Computed values

- hexagonal vanadium aluminum carbide (No. 194), V_Al–B complex, B neighbouring 6 V and 6 Al, vacancy creation included, B dissolved from rhombohedral α-B, Al removed to its elemental phase: r²SCAN+rVV10 on rescaled r²SCAN geometries (remark: not checked against measurements) solution energy without ZPE correction 2.20 eV
- cubic trinickel silicide (No. 221), Ir-for-Si substitution (IrSi): r2SCAN (remark: not checked against measurements) solution energy of Ir relative to bulk Ir and bulk Si 3.00 eV